DFT results

CdHg₅S₂Se₄ in #1 (under biaxial strain of +1% in the (001) plane) was studied in r2SCAN meta-GGA, where its a equals 7.524 angstrom, its lattice constant b equals 7.528 angstrom, its lattice parameter c equals 7.419 angstrom, its density equals 7.270 g cm⁻³, its mean nearest-neighbour distance equals 2.607 angstrom and its shortest Se–neighbor distance in the first coordination shell equals 2.667 angstrom.
In2GaAl3Sb6 in P-4m2 was studied in r2SCAN meta-GGA, where its a equals 4.450 angstrom, its lattice parameter c equals 18.88 angstrom, its density equals 4.934 g cm⁻³ and its mean nearest-neighbour distance equals 2.704 angstrom.
Within r2SCAN meta-GGA, NaInSe₂ in #164 is found to have an a of 3.981 angstrom, a lattice parameter c of 7.042 angstrom, a density of 5.081 g cm⁻³ and a mean nearest-neighbour distance of 2.838 angstrom.
Sn₂GeSi₅ in #156 was studied in r2SCAN meta-GGA, where its a equals 4.051 angstrom, its lattice parameter c equals 13.44 angstrom, its density equals 3.916 g cm⁻³, its mean nearest-neighbour distance equals 2.454 angstrom, its shortest Ge–neighbor distance in the first coordination shell equals 2.413 angstrom and its longest Ge bond length in the first coordination shell equals 2.464 angstrom.
ThSe2Cl2 in C2/m was studied in r2SCAN+D3(BJ), where its a equals 6.944 angstrom, its lattice constant b equals 13.35 angstrom, its lattice parameter c equals 6.835 angstrom, its density equals 5.170 g cm⁻³, its mean nearest-neighbour distance equals 2.614 angstrom and its angle between the a and c axes of the conventional cell equals 110.9 degrees.
As measured, AlAs (F-43m) has a = 5.661 Å (zincblende, 298 K) and a density of 3.7 g/cm³ (zincblende, 298 K). Within r2SCAN meta-GGA, zinc-blende AlAs in F-43m is found to have an a of 5.677 angstrom, a density of 3.700 g cm⁻³, a mean nearest-neighbour distance of 2.458 angstrom and a minimum distance from Al to any other atom of 2.458 angstrom.
GaPS₂Se₂ in #1 was studied in r2SCAN meta-GGA, where its a equals 5.741 angstrom, its lattice constant b equals 5.747 angstrom, its lattice parameter c equals 5.973 angstrom, its density equals 3.592 g cm⁻³ and its mean nearest-neighbour distance equals 2.151 angstrom.
Within r2SCAN meta-GGA, NaAlPH in #186 (pressurized to 10 GPa) is found to have an a of 3.738 angstrom, a lattice parameter c of 9.605 angstrom, a density of 2.341 g cm⁻³, a mean nearest-neighbour distance of 1.943 angstrom, a shortest P–neighbor distance in the first coordination shell of 2.294 angstrom and a longest P bond length in the first coordination shell of 2.294 angstrom.
Al₃PAs₂ in #44 (under biaxial strain of -3% in the (001) plane) was studied in r2SCAN meta-GGA, where its a equals 3.848 angstrom, its lattice constant b equals 11.54 angstrom, its lattice parameter c equals 5.761 angstrom, its density equals 3.399 g cm⁻³, its mean nearest-neighbour distance equals 2.377 angstrom and its shortest P–neighbor distance in the first coordination shell equals 2.350 angstrom.
ZrSHCl in #160 (+1.2% axial strain in the [1-100] direction) was studied in r2SCAN+D3(BJ), where its a equals 3.525 angstrom, its lattice parameter c equals 19.14 angstrom, its density equals 3.892 g cm⁻³, its mean nearest-neighbour distance equals 2.311 angstrom, its shortest Cl–neighbor distance in the first coordination shell equals 2.631 angstrom and its longest Cl bond length in the first coordination shell equals 2.712 angstrom.
Within r2SCAN meta-GGA, SnSi₃ in #10 is found to have an a of 6.670 angstrom, a lattice constant b of 4.026 angstrom, a lattice parameter c of 6.969 angstrom, a density of 3.602 g cm⁻³, a mean nearest-neighbour distance of 2.409 angstrom and an angle between the a and c axes of the conventional cell of 90.28 degrees.
Within r2SCAN meta-GGA, MgSnO₂ in #107 is found to have an a of 3.813 angstrom, a lattice parameter c of 9.328 angstrom, a density of 4.286 g cm⁻³, a mean nearest-neighbour distance of 2.053 angstrom and an average distance from Mg to its 4 nearest neighbors of 2.018 angstrom.
Sc₂CuAl in #38 was studied in r2SCAN meta-GGA, where its a equals 4.256 angstrom, its lattice constant b equals 3.359 angstrom, its lattice parameter c equals 10.62 angstrom, its density equals 3.946 g cm⁻³ and its mean nearest-neighbour distance equals 2.719 angstrom.
Within r2SCAN meta-GGA, ScZrRuCo in #99 is found to have an a of 3.205 angstrom, a lattice parameter c of 6.311 angstrom, a density of 7.588 g cm⁻³, a mean nearest-neighbour distance of 2.746 angstrom and an average distance from Ru to its 14 nearest neighbors of 2.952 angstrom.
Within r2SCAN meta-GGA, Sr₄BaZn in #123 is found to have an a of 4.074 angstrom, a lattice parameter c of 17.40 angstrom, a density of 3.182 g cm⁻³, a mean nearest-neighbour distance of 3.746 angstrom and an average distance from Ba to its 12 nearest neighbors of 4.387 angstrom.
Ga₂Al₃As₅ in #8 (-1.6% axial strain in the [100] direction) was studied in HSE06 hybrid DFT, where its a equals 13.11 angstrom, its lattice constant b equals 4.027 angstrom, its lattice parameter c equals 9.831 angstrom, its density equals 4.347 g cm⁻³, its mean nearest-neighbour distance equals 2.442 angstrom and its shortest Al–neighbor distance in the first coordination shell equals 2.440 angstrom.